rev-vdW-DF2//r2SCAN+rVV10 gives the reaction HBr(g) → Br(surface) + 1/2 H2(g) on Ru(10-10) slab, initially bare, with Br surface coverage of 13.1 atoms per square nanometre (periodic surface cell, 0.92 nm² in area) (remark: r2SCAN+rVV10 missed its lab check; a rebuilt layer, which a real surface needn't reach; its electronic state is in doubt; r2SCAN+rVV10's magnetism here may be an artefact) a coverage-averaged reaction energy, 0 → this coverage of -1.03 eV. HSE06//r2SCAN+rVV10 predicts that the reaction OH(surface) + 1/2 Br2(g) → Br(surface) + 1/2 O2(g) + 1/2 H2(g) on hydroxylated MgO(111), with 13.1 bridging OH per nm², after replacing 1.1 OH per nm² by Br (0.92 nm² cell) (remark: not checked against measurements) has a coverage-averaged reaction energy, 0 → this coverage of 1.64 eV. (RPA+rSE)@PBEsol//r2SCAN+rVV10 gives the reaction H(surface) + HI(g) → I(surface) + H2(g) on 4H-SiC(0001) with a full H monolayer on the surface Si atoms, after 6.1 nm⁻² of the H have been replaced by I (periodic surface cell, 0.98 nm² in area) (remark: r2SCAN+rVV10 missed its lab check on metals; on the hexagonally stacked one of this polytype's two terraces) a coverage-averaged reaction energy, 0 → this coverage of -0.52 eV. RPBE//r2SCAN+rVV10 predicts that the reaction HI(g) → I(surface) + 1/2 H2(g) on initially clean TiN(100) after adsorption of 2.8 I atoms per nm² (periodic surface cell, 0.71 nm² in area) (remark: not checked against measurements) has a coverage-averaged reaction energy, 0 → this coverage of -1.28 eV. r2SCAN+rVV10 gives the reaction F(g) → F(surface) on Rh(111) slab, initially bare, with F surface coverage of 8.0 atoms per square nanometre (periodic surface cell, 0.75 nm² in area) (remark: this method missed its lab check; r2SCAN+rVV10's magnetism here may be an artefact) a coverage-averaged reaction energy, 0 → this coverage of -3.58 eV. HSE06//r2SCAN+rVV10 predicts that the reaction H(surface) + HCl(g) → Cl(surface) + H2(g) on Ge(111) with top-site H termination (one H per top Ge atom) and 4.8 Cl per nm² substituted for H (periodic surface cell, 1.25 nm² in area) (remark: r2SCAN+rVV10 missed its lab check on metals) has a coverage-averaged reaction energy, 0 → this coverage of -0.45 eV and an average reaction energy from 2.4 per nm² to this coverage of -0.38 eV. r2SCAN+rVV10 gives the reaction O(g) → O(surface) on Pd(111) slab, initially bare, with O surface coverage of 1.3 atoms per square nanometre (periodic surface cell, 0.79 nm² in area) (remark: this method missed its lab check; its electronic state is in doubt; r2SCAN+rVV10's magnetism here may be an artefact) a coverage-averaged reaction energy, 0 → this coverage of -4.18 eV. RPBE//r2SCAN+rVV10 predicts that the reaction O(surface) + H2S(g) → S(surface) + H2O(g) on initially bare α-Al2O3(0001), after replacing 5.1 O per nm² by S (periodic surface cell, 1.37 nm² in area) (remark: not checked against measurements; a rebuilt layer, which a real surface needn't reach) has a coverage-averaged reaction energy, 0 → this coverage of 0.32 eV and an average reaction energy from 2.9 per nm² to this coverage of 0.60 eV. RPBE//r2SCAN+rVV10 gives the reaction N(g) → N(surface) on initially bare Si-Co-Si-trilayer-terminated CoSi2(111) after adsorption of 0.9 N per nm² (periodic surface cell, 1.10 nm² in area) (remark: not checked against measurements; a rebuilt layer, which a real surface needn't reach; r2SCAN+rVV10's magnetism here may be an artefact) a coverage-averaged reaction energy, 0 → this coverage of -4.68 eV. rev-vdW-DF2//r2SCAN+rVV10 predicts that the reaction N(g) → N(surface) on N-covered (0.6 per nm²) rearranged C54-TiSi2(001), starting from the bare surface (periodic surface cell, 1.57 nm² in area) (remark: not checked against measurements; a rebuilt layer, which a real surface needn't reach) has a coverage-averaged reaction energy, 0 → this coverage of -6.64 eV. RPBE//r2SCAN+rVV10 gives the reaction N(surface) + 3/2 F2(g) → 3 F(surface) + 1/2 N2(g) on AlN(0001), with three F for every four top Al atoms, after replacing 1.0 N per nm² by 3 F each (1.00 nm² cell) (remark: not checked against measurements; a rebuilt layer, which a real surface needn't reach; the polar slab has an unscreened field) a coverage-averaged reaction energy, 0 → this coverage of -10.48 eV. RPA@PBEsol//r2SCAN+rVV10 gives the reaction O(surface) + 2 HCl(g) → 2 Cl(surface) + H2O(g) on bare tetragonal SrTiO3(001), TiO2-ended, after 5.0 O per nm² were each replaced by 2 Cl (periodic surface cell, 1.21 nm² in area) (remark: not checked against measurements; a rebuilt layer, which a real surface needn't reach) a coverage-averaged reaction energy, 0 → this coverage of -1.39 eV.